| compound | space group | case | method | hole mass (harmonic mean over directions) [m_e] | experiment |
|---|---|---|---|---|---|
| wurtzite cadmium(II) selenide | - | +2.25% shear strain between [0001] and [11-20] | EV93 | 0.323 | unstrained CdSe (P63mc): hole mass 0.6 m_e (density-of-states) |
| In3AuO6 | P-1 | at 2 GPa | GLLB-SC | 1.335 | - |